According to r2SCAN+rVV10, the reaction H2O → OH* + H* (dissociative adsorption) on fully dehydroxylated α-quartz SiO2(0001) surface terminated by siloxane bridges (cell area 1.44 nm²) (remark: the saddle covers only part of the step) has a H-O distance at the transition state (a bond that the reaction forms) of 1.05 Å, a O-Si distance at the transition state (a bond that the reaction forms) of 1.79 Å, a H-O distance at the transition state (a bond that the reaction breaks) of 1.47 Å, a O-Si distance at the transition state (a bond that the reaction breaks) of 1.78 Å and a lower bound on the transition state's imaginary frequency of 446 cm-1.

According to r2SCAN+rVV10, the reaction CF3C2H4SH → C3H4F3S* + H* (by S-H scission) on amorphous Al2O3 surface bearing 7.2 OH groups per nm² (surface cell area 1.11 nm²) (remark: one patch of a glass that a learned potential made; the slab has a lower form) has a H-O distance at the transition state (a bond that the reaction forms) of 1.25 Å, a S-Al distance at the transition state (a bond that the reaction forms) of 2.39 Å, a S-H distance at the transition state (a bond that the reaction breaks) of 1.68 Å and a lower bound on the transition state's imaginary frequency of 923 cm-1.

According to r2SCAN+rVV10, the reaction N-H* + SiMe3(OMe) → N-SiMe3* + MeOH (SiMe3(OMe) = methoxytrimethylsilane) on NH2/NH-terminated amorphous Si3N4 (4.3 NH2/nm², 4.3 NH/nm²) (surface cell area 1.16 nm²) (remark: one patch of a glass that a learned potential made; the slab has a lower form) has a H-O distance at the transition state (a bond that the reaction forms) of 1.62 Å, a Si-N distance at the transition state (a bond that the reaction forms) of 1.86 Å, a N-H distance at the transition state (a bond that the reaction breaks) of 1.05 Å, a Si-O distance at the transition state (a bond that the reaction breaks) of 2.38 Å, a lower bound on the transition state's imaginary frequency of 122 cm-1 and a zero-point correction to the transition-state energy (relative to the separated reactants) of 0.05 eV.